- monoclinic Nb2Co4Zn3 in C2/m, No. 12: r²SCAN volume 13.2 Å³ per atom
- Rb3HfF7 in Cm: r²SCAN volume 19.8 Å³ per atom
- K3Tb2DyO6 in C2/m: r²SCAN volume 16.1 Å³ per atom
- trigonal CsLi2AcBi2 in P-3m1, No. 164: r2SCAN+rVV10 volume 34.9 Å³ per atom